Task: estimate the r2SCAN meta-GGA result for Lu6O3N2 (C2/m).
Answer: average nearest-neighbor distance at the 5-coordinate Lu site 2.345 Å